First-principles data

- Ti4PtIn in C2/m, no. 12: DFT-r2SCAN ε2^inter(3 eV) 15, ε2^inter(5 eV) 9.2
- Ba3CaB24 in P4/mmm: DFT-r2SCAN real part of the dielectric function at 633 nm 12, ε″(633 nm) 1.4
- Tl2ScNpSe4 in P2/m: r²SCAN+rVV10 shifted to the HSE06 gap refractive index for 589 nm light polarised parallel to the b-axis 3.06, n (λ = 589 nm, E nearly ⊥ bc) 3.00, index of refraction at 589 nm for light polarized 6° from the c-axis 3.29
- La2RhSn6 in Amm2: DFT-r2SCAN unscreened plasma frequency 3.59 eV, rms electron group velocity at EF 5.60 ×10⁵ m/s, electrical resistivity times electron MFP 23.5 ×10⁻¹⁶ Ω m², lowest plasma frequency ωp 1.50 eV, largest principal value of ωp 4.39 eV, resistivity–mean free path product along the best axis 15.4 ×10⁻¹⁶ Ω m²
- Fe4Pd15Te in P4/mmm, no. 123: DFT-r2SCAN occupation n_3d per Fe atom 6.3, normalized first moment of the occupied Fe 3d projected density of states about EF -4.15 eV, occupation n_4d per Pd atom 9.3, normalized first moment of the occupied Pd 4d projected density of states about EF -2.93 eV, occupation n_5s per Te atom 1.8, normalized first moment of the occupied Te 5s projected density of states about EF -12.37 eV
- NiTa2F12 in P-1, no. 2: r²SCAN+U+rVV10 effective hole mass in the layer plane 12 mₑ, hole DOS mass mdh 11 mₑ, effective DOS Nv (T = 300 K) 9.2e+20 per cm³, separation of the two highest valence bands in the VBM spin channel 0.01 eV, energy offset to the valence-band maximum of the other spin channel 0.38 eV
- Zr6Ga2B in P-62m, no. 189: DFT-r2SCAN ρλ along the worst axis 24.2 ×10⁻¹⁶ Ω m²
- ScHfPt4Ge2 in Amm2, no. 38: DFT-r2SCAN occupation n_3d per Sc atom 1.8, normalized first moment of the occupied Sc 3d projected density of states about EF -2.81 eV, occupation n_5d per Hf atom 2.9, normalized first moment of the occupied Hf 5d projected density of states about EF -3.43 eV, occupation n_5d per Pt atom 8.9, normalized first moment of the occupied Pt 5d projected density of states about EF -4.10 eV
- AgZn3 in P-6m2: DFT-r2SCAN spectral reflectance R(λ) at 450 nm 73 %, spectral reflectance R(λ) at 550 nm 74 %, spectral reflectance R(λ) at 633 nm 73 %, spectral reflectance R(λ) at 650 nm 72 %
- PdCu5Si2 in Immm, no. 71: DFT-r2SCAN unscreened plasma frequency 6.15 eV, rms electron group velocity at EF 7.72 ×10⁵ m/s, electrical resistivity times electron MFP 10.9 ×10⁻¹⁶ Ω m², lowest plasma frequency ωp 5.57 eV, largest principal value of ωp 6.48 eV, resistivity–mean free path product along the best axis 10.5 ×10⁻¹⁶ Ω m²
- Cu3B7O13Cl in F-43c, no. 219: DFT-r2SCAN separation of the two highest valence bands in the VBM spin channel 0.00 eV
- CaCu9Cd2 in P4/mbm, no. 127: DFT-r2SCAN Ca-3d N(EF) per eV per Ca atom 0.40, Cu-3d N(EF) per eV per Cu atom 0.10, Cd-4d N(EF) per eV per Cd atom 0.009
- PuCuPO in P4/nmm, no. 129: DFT-r2SCAN formation enthalpy -1.86 eV atom⁻¹
- Nb2AuIn in I4/mmm, no. 139: DFT-r2SCAN unscreened plasma frequency 4.81 eV, rms electron group velocity at EF 4.72 ×10⁵ m/s, electrical resistivity times electron MFP 11.5 ×10⁻¹⁶ Ω m², lowest plasma frequency ωp 4.08 eV, largest principal value of ωp 5.13 eV, resistivity–mean free path product along the best axis 9.67 ×10⁻¹⁶ Ω m²
- VP2S6 in P1, no. 1: DFT-HSE06 calculated lowest direct bandgap 1.32 eV
- ScPtCu in Cmcm, no. 63: DFT-r2SCAN ρλ along the worst axis 27.9 ×10⁻¹⁶ Ω m²
- PdPtCu6 in P4/mmm, no. 123: DFT-r2SCAN shear elastic modulus 57.5 GPa, Young's modulus E 156 GPa, Poisson ratio (ν) 0.36, crystal density 11.4 g/cm^3, modulus of hydrostatic compression 179 GPa, elastic anisotropy index Aᵁ 1.3
- CeYAsO2 in I4mm: DFT-HSE06 calculated lowest direct bandgap 0.58 eV, calculated SOC-corrected band gap 0.38 eV, calculated lowest direct bandgap including spin-orbit interaction 0.39 eV
- PdPtZn in Pm: DFT-r2SCAN unscreened free-carrier plasma energy ħω_p 5.74 eV, minimum unscreened plasma energy over polarizations 4.81 eV, quasi-static Q_LSPR (−ε1/ε2) at 633 nm 0.53, solar absorptance at zero transmittance 33 %, T_lum (film thickness 10 nm) 26 %, width of the hyperbolic frequency range 0.00 eV
- Y8PtAs3Se4 in R-3m: DFT-r2SCAN (remark: metallic, and in good metals electrons carry most of the heat) bulk-to-shear modulus ratio 1.79, longitudinal sound velocity 4.61 km s⁻¹, transverse wave speed cT 2.61 km s⁻¹, average sound velocity 2.90 km s⁻¹, Debye temperature (ΘD) 298 K, minimum phonon thermal conductivity 0.65 W m-1 K-1
- K2NaInCl6 in P21/c, no. 14: r²SCAN+rVV10 average volume per atom 26.2 Å³/atom
- Y3Mg in Immm, no. 71: DFT-r2SCAN L* (CIELAB colour) 80, CIELAB a* (+ red, − green) -1, CIE b* 0.00, CIELAB chroma C* 1
- ScSnO2 in R-3m: DFT-r2SCAN electric field gradient Vzz at O 2.90 ×10²¹ V/m², asymmetry parameter η of the O EFG tensor 0.00, size of the O NMR quadrupolar coupling CQ 1.79 MHz, highest nuclear quadrupole resonance frequency of oxygen 0.538 MHz
- SrGaIrO5 in C2/c, no. 15: DFT-r2SCAN minimum gallium–oxygen bond distance d_min 1.82 Å, minimum iridium–oxygen bond distance d_min 1.93 Å, minimum strontium–oxygen bond distance d_min 2.45 Å
- Y4Cu2ZnAl in R-3m, no. 166: DFT-r2SCAN unscreened plasma frequency 3.22 eV, rms electron group velocity at EF 3.73 ×10⁵ m/s, electrical resistivity times electron MFP 18.8 ×10⁻¹⁶ Ω m², lowest plasma frequency ωp 3.20 eV, largest principal value of ωp 3.26 eV, resistivity–mean free path product along the best axis 18.7 ×10⁻¹⁶ Ω m²
- Zr3Ni4As4 in I-42m, no. 121: DFT-r2SCAN effective mass of electrons 0.78 mₑ
- ordered Ba0.5Ca0.5Nb2O6 in P4/mmm, no. 123: DFT-r2SCAN electron eff. mass (ab plane) 0.45 mₑ, electron effective mass me* along the c direction 0.48 mₑ
- Sc5Re2C7 in Cmmm, no. 65: DFT-r2SCAN Sc-3d N(EF) per eV per Sc atom 0.21, Re-5d N(EF) per eV per Re atom 0.37, C-2p N(EF) per eV per C atom 0.084
- CaAl2Si2 in P-3m1, no. 164: DFT-r2SCAN ε2^inter(3 eV) 30, ε2^inter(5 eV) 9.9
- LaRu2B2 in I4/mmm, no. 139: DFT-r2SCAN calculated bandgap 0.00 eV
- Zr2NbS6 in C2/m, no. 12: r²SCAN+rVV10 ⟨q_Bader⟩(Zr) 2.13 e, ⟨q_Bader⟩(Nb) 1.92 e, ⟨q_Bader⟩(S) -1.03 e
- Sm3Si6N11 in P4bm, no. 100: DFT-r2SCAN bulk elastic modulus 159 GPa